| crystal | symmetry | theory | result |
|---|---|---|---|
| Y₂SrS₄ | Pnma, #62 | Boltzmann equation in r2SCAN | fraction of the phonon thermal conductivity carried by interband tunneling at 300 K (r2SCAN BTE) 10.00 %; max-to-min anisotropy ratio of the phonon thermal conductivity at 300 K from r²SCAN BTE calculations 2.70; smallest eigenvalue of the κ_L tensor at 300 K (r2SCAN-BTE) 1.47 W/mK; average phonon broadening relative to mode frequency at 300 K from the BTE with the r2SCAN functional 1.90 %; orientationally averaged κ_lat at 300 K from r2SCAN 2.5 W/mK |
| RuTiBiO₆ | P312, #149 | Boltzmann equation in r2SCAN | fraction of the phonon thermal conductivity carried by interband tunneling at 300 K (r2SCAN BTE) 15.33 %; average phonon broadening relative to mode frequency at 300 K from the BTE with the r2SCAN functional 3.49 % |